DFT results

formula & case & theory & remark & result \\
\hline
dissociation of adsorbed SiH4 into adsorbed SiH3 and H on (CH3)3CN-precovered Mo(110) (2.9 (CH3)3CN per nm²) & supercell area of 1.75 nm² & optB88-vdW//rev-vdW-DF2 & the same calculation in rev-vdW-DF2 missed its lab check on clean surfaces' barriers & energy of the transition state relative to the gas-phase reactant -1.91 eV \\
bond scission of adsorbed BHF2 that gives BHF* and F* on iridium (111) & - & RPBE//rev-vdW-DF2 & the path may rise further; only an estimate, as no saddle converged; a reactant or product has no intact minimum; further bonds break past the saddle & energy of the transition state relative to the gas-phase reactant 0.11 eV \\
reaction Ru(EtCp)2* → Ru(cyclo[C(CHCH3)CHCHCHCH])(EtCp)* + H* on Ru(0001) precovered with 5.0 O per nm² & supercell area of 1.59 nm² & rev-vdW-DF2 & this method missed its lab check on clean surfaces' barriers; the barrier may be too high, as the path starts above the reactants' lowest state; any barrier to entering the layer is left out & energy of the transition state relative to the gas-phase reactant -0.78 eV \\
reaction NiCp2* → Ni(cyclo[CCHCHCHCH])(Cp)* + H* on Ni/Si-terminated NiSi(111) precovered with 2.6 H per nm² & supercell area of 1.54 nm² & RPBE//rev-vdW-DF2 & any barrier to entering the layer is left out & energy of the transition state relative to the gas-phase reactant 0.79 eV \\
the reaction Rh(cod)(Cp)* → Rh(cyclo[CH2CH2CHCHCH2CHCHCH])(Cp)* + H* on Rh(111) precovered with 3.8 NH per nm² & 1.57 nm² cell, cod: 1,5-cyclooctadiene & optB88-vdW//rev-vdW-DF2 & the same calculation in rev-vdW-DF2 missed its lab check on clean surfaces' barriers; any barrier to entering the layer is left out & energy of the transition state relative to the gas-phase reactant -0.42 eV \\
reaction Si3H8* → SiH3SiH2* + SiH3* on Si-terminated C54-TiSi2(111) precovered with 10.3 Cl per nm² & supercell area of 1.36 nm² & RPBE//rev-vdW-DF2 & the layer has a lower arrangement that the search missed; the saddle has no imaginary mode on a rigid slab; the surface itself rearranges; counts from the reactant's rearranged layer; the top may be too high, as its layer is in a higher form than the reactant's; may include a further rebuilding of the surface & energy of the transition state relative to the gas-phase reactant 3.60 eV \\
SiCl2I2_ads → SiCl2I_ads + I_ads on silicon-terminated CoSi2(111) & - & RPBE//rev-vdW-DF2 & - & energy of the transition state relative to the gas-phase reactant 0.86 eV \\
reaction CuCl* → Cu* + Cl* on Al-terminated θ-CuAl2(001) precovered with 6.8 CH3 per nm² & supercell area of 1.46 nm² & RPBE//rev-vdW-DF2 & the saddle has no imaginary mode on a rigid slab; the surface itself rearranges; the layer rearranges into a higher form than its reference, and a lower one may exist & energy of the transition state relative to the gas-phase reactant -1.34 eV \\
the reaction Al(CH3CH(CH2)CH3)2Cl* → Al(CH3CH(CH2)CH3)Cl* + CH3CH(CH2)CH3* on Al-terminated Al3Ta(110) & - & r²SCAN+rVV10//rev-vdW-DF2 & the same calculation in rev-vdW-DF2 missed its lab check; the top lies below the separated reactants or products & energy of the transition state relative to the gas-phase reactant -1.77 eV \\
reaction AlH3(N(CH3)3)* → AlH2(N(CH3)3)* + H* on Al-terminated RuAl(100) precovered with 14.9 Al per nm² & supercell area of 1.07 nm² & optB88-vdW//rev-vdW-DF2 & the same calculation in rev-vdW-DF2 missed its lab check on clean surfaces' barriers; the layer is metastable & energy of the transition state relative to the gas-phase reactant -0.91 eV; energy of the transition state less that on the clean surface, both relative to the gas 0.30 eV \\
Si2Cl6(ads) → SiCl2SiCl3(ads) + Cl(ads) on Ni-terminated δ-Ni2Si(100) (axes b < a < c) & - & RPBE//rev-vdW-DF2 & the saddle is mainly another motion than the bond's breaking & energy of the transition state relative to the gas-phase reactant 0.71 eV \\
reaction Ni(iPr-amd)2* → Ni(iPr-amd)* + iPr-amd* on Al/Ni-terminated NiAl(110) & iPr-amd: N,N'-diisopropylacetamidinate & RPBE//rev-vdW-DF2 & the barrier may be far too high, as the path may not begin at the reactant's lowest pose; only an estimate, as no saddle converged & energy of the transition state relative to the gas-phase reactant 2.22 eV \\
loss of one H atom from adsorbed CH3CH2CH3 to the surface, forming CH3CH2CH2* and H*, on Si-terminated MoSi2(112) in the tetragonal phase & - & RPBE//rev-vdW-DF2 & - & energy of the transition state relative to the gas-phase reactant 1.78 eV \\
SiCl3F_ads → SiCl3_ads + F_ads on silicon-terminated NiSi2(111) & - & RPBE//rev-vdW-DF2 & only an estimate, as no saddle converged & energy of the transition state relative to the gas-phase reactant 1.20 eV \\